Computed values

Q: What does r2SCAN+rVV10 give for the reaction HfI4 → HfI3* + I* at a full inhibitor layer of acetic acid (bound by AcOH → C2H3O2* + ½ H2; 7.4 per nm²), less one molecule per cell, on bare W(110) surface (1.48 nm² surface unit cell) (remark: the inhibitors move aside, over an unknown barrier)?
A: The net Bader charge of the reacting W atom at the TS is 0.17 e, the net Bader charge of the reacting Hf atom at the TS is 2.15 e and the net Bader charge of the reacting I atom at the TS is -0.42 e.